formula; space group; case; method; remark; result; experiment
Ta2Ga2C; P-3m1; -; DFT-r2SCAN; -; "mass density 11.50 g/cm^3; cohesive energy of the solid 6.16 eV atom⁻¹; density of states at the Fermi energy 0.449 per eV per atom"; -
Na2S2O7; P-1, No. 2; -; GLLB-SC; -; computed difference between the direct and fundamental band gaps (GLLB-SC) 0.09 eV; -
BaSrAlNbO6; F-43m; (110) surface; DFT-r2SCAN; may be polar; surface energy γ 3.48 J/m^2; -
LiThCu4; F-43m; -; DFT-r2SCAN; -; cell volume per atom 15.6 Å³/atom; -
CoAlO3 (cobalt aluminum oxide); R3c, No. 161; -; DD-r2SCANH; -; computed energy gap 3.83 eV; -
Hf2HgSnB3 (hafnium mercury tin boride); P-3m1, No. 164; -; DFT-r2SCAN; -; formation energy -0.67 eV atom⁻¹; -
intermetallic Pt4Ag4Ga; P-3m1, No. 164; (0001) face, sites: 1; RPA, on RPBE's structures; -; "O adsorption energy (RPA) 1.66 eV; E_ads^RPA(OH) 0.64 eV; adsorption energy difference (O minus OH) in the random phase approximation 1.02 eV"; -
Cs2MgS2 (cesium magnesium sulfide); P-4m2, No. 115; without spin polarization; r2SCAN+rVV10; -; formation energy -1.34 eV atom⁻¹; -
Bi2O3 (bismuth oxide); C2, No. 5; -; DFT-HSE06; -; computed energy gap 3.19 eV; Bi2O3 (δ): band gap = 2.75 eV (indirect)
graţianite (Bi2MnS4); -; -; DFT-HSE06; -; computed E_g^dir 2.10 eV; -
Mg5Zn5Te6Se4; P-4m2, No. 115; -; DFT-HSE06; -; cell volume per atom 28.4 Å³/atom; -
Sc8C2N3; C2/m, No. 12; (001) face; DFT-r2SCAN; -; electron work function 4.33 eV; -